Calculated properties

| Compound | Space group | Method | Remark | Enthalpy of formation [eV atom⁻¹] |
|---|---|---|---|---|
| BaPt3B | P4mm | WC | doubtful: it includes the strain energy of another functional's geometry | -0.5 |
| Ge$_2$SnSSe$_2$ | Imm2 | optB88-vdW | - | -0.4 |
| Ni$_9$ZnBi$_2$ intermetallic | P4/mmm | DFT-HSE06 | doubtful | 0.0 |
| sodium lead iron nitride (NaPb$_2$Fe$_2$N$_3$) | C2/c | DFT-PBEsol | - | 0.1 |